DFT results

Calculations on the surface reaction CHNH_ads → CH_ads + NH_ads over Ru(0001) with harmonic transition-state theory on RPBE//rev-vdW-DF2 yield a log10(k_f/s⁻¹) at 200 °C of 4.0, a log10(k_f/s⁻¹) at 300 °C of 5.6, a log10(k_f/s⁻¹) at 400 °C of 6.8 and a log10 k_b (s⁻¹ per site, unit coverages) at 300 °C of -2.6.
With harmonic transition-state theory on rev-vdW-DF2, we obtain for SiHF* → SiH* + F* on Mo(321) (remark: this method missed its lab check on barriers) a log10(k_f/s⁻¹) at 200 °C of 8.1, a log10(k_f/s⁻¹) at 300 °C of 8.9, a log10(k_f/s⁻¹) at 400 °C of 9.4 and a log10 k_b (s⁻¹ per site, unit coverages) at 300 °C of 4.3.